First-principles data

When Hf on Ta's site in Ta3N5 (Cmcm) (on the 4c site with 6 N neighbours at a mean 2.08 Å) is calculated with DFT-r2SCAN, the Bader charge of the Hf atom (defect charge +3) is 2.41 e and the Bader charge of the Hf atom (defect charge -1) is 2.49 e. When a Hf atom (bonded to 5 O at 2.03 to 2.31 Å; 2.1 Å from the defect's centre; 2.8 Å into the amorphous HfO2 from the interface) at an O vacancy (charge -1; spin moment 1 μB; 1.7 Å into the amorphous HfO2 from the interface) in a stack of a-HfO₂ on a-Al₂O₃ is calculated with PBEsol ΔSCF on HSE06 geometries (remark: atoms' shifts narrowly missed their lab check; one small model of the interface; includes a wider rearrangement of the stack; the frozen core made Hf's shifts 21% too large in test molecules), the initial-state part of the Hf 4f shift (relative to the mean line inside the amorphous HfO2 without the defect) is -0.30 eV and the final-state (screening) part of the Hf 4f shift (relative to the mean line inside the amorphous HfO2 without the defect) is -0.63 eV.